With r2SCAN, we obtain for Te1 Y1 in P4/nmm (cell parameters taken from ScTe) a resistivity times mean free path, ρλ (in the basal plane) of 14.67 10⁻¹⁶ Ω m² and a resistivity times mean free path, ρλ (along c) of 53.50 10⁻¹⁶ Ω m².

With r2SCAN, we obtain for Mg6 O7 Zn1 in R-3m (pressure: 2 GPa) a change in volume of -1.121 %.